Simulation summary

Pd9Fe2Mg (space group P4/mmm, tetragonal) by r²SCAN => DOS within ~0.4 eV of EF 0.700 states/eV per atom, spin polarization P close to the Fermi level -27.56 %, highest spin moment of any atom 3.556 μB
Ti5Cu6W (space group Cmmm, orthorhombic) by PBEsol => DOS within ~0.4 eV of EF 0.988 states/eV per atom
W2S2TeSe (space group Imm2, orthorhombic) by HSE06 => DOS within ~0.4 eV of EF 0.316 states/eV per atom
In4SiS3 (space group Pmmm, orthorhombic) by HISS+SOC => DOS within ~0.4 eV of EF 0.234 states/eV per atom